Calculated properties

With RPBE on r2SCAN geometries, we obtain for substitutional sodium on an tungsten site in a-WSi2 (mean over sites) (remark: not checked against measurements; a learned potential made the glass; the glass settled further at some sites; some hops don't start from their lowest state; sites were chosen for an easy hop of the host's atom) an energy barrier for hopping into an adjacent W vacancy of 0.93 eV.